Simulation summary

polar Pca2₁ phase of Hf0.25Zr0.75O2 with 3.12 cat.% Sr and compensating vacancies on 1.56% of O sites, zero stress, single Zr24Hf7SrO63 SQS, lowest-energy unconstrained switching path found, 32 f.u. reversed by r²SCAN+rVV10 -> volume per cation site (at the transition state) 34.04 Å³, theoretical band gap (at the transition state) 4.30 eV
F2 adsorbed on hydroxylated bixbyite In2O3(111), with 3.4 bridging OH per nm², coverage 0.56 per nm², intact by rev-vdW-DF2//r²SCAN+rVV10 (remark: not checked against measurements; partly dissociated, with a bond stretched by over 18%; at best metastable, as a reacted form is lower in r2SCAN+rVV10) -> adsorption energy (negative if bound) -0.76 eV